Within r²SCAN+rVV10, K4H3Cl (Cmmm) is found to have a VB1–VB2 splitting of 0.06 eV.

Within r²SCAN+rVV10, In2SnTe (I-42d) is found to have a VB1–VB2 splitting of 0.00 eV.

Ba4OF6 (P42/nmc) was studied in r²SCAN, where its VB1–VB2 splitting equals 0.00 eV.

Within r²SCAN+rVV10, Cu2CdSnTe3S (Cm) is found to have a VB1–VB2 splitting of 0.03 eV.

Rb2Zn2Te2S (C2/m) was studied in r²SCAN+rVV10, where its VB1–VB2 splitting equals 0.18 eV.

Within r²SCAN, AgPdAuO4 (Imma) is found to have a VB1–VB2 splitting of 0.14 eV.

Ce2ThO6 (Immm) was studied in r²SCAN, where its VB1–VB2 splitting equals 0.01 eV.

Within r²SCAN+rVV10, defect chalcopyrite CdAl2Se4 is found to have a VB1–VB2 splitting of 0.00 eV.

Within r²SCAN+rVV10, RaGa2Te4 (I422) is found to have a VB1–VB2 splitting of 0.00 eV.

Within r²SCAN+rVV10, C4N4S3 (Pbcn) is found to have a VB1–VB2 splitting of 0.00 eV.

Within r²SCAN+rVV10, Sr2CdSbP (Cmc21) is found to have a VB1–VB2 splitting of 0.17 eV.

Within r²SCAN+rVV10, Sr2OI2 (Ibam) is found to have a VB1–VB2 splitting of 0.01 eV.

C5H10N2O8Zn (P-1) was studied in r²SCAN+rVV10, where its VB1–VB2 splitting equals 0.04 eV.

CsOH (P21/m) was studied in r²SCAN+rVV10, where its VB1–VB2 splitting equals 0.00 eV.

Within r²SCAN, NaNd(SeO4)2 (I-4m2) is found to have a VB1–VB2 splitting of 0.01 eV.

Ag6ClF5 (C2/m) was studied in r²SCAN, where its VB1–VB2 splitting equals 0.03 eV.